(010) orthorhombic Al2As3In surface [Imm2, no. 44], film thickness 6.2 Å; RPBE+D3; ionization energy 5.0 eV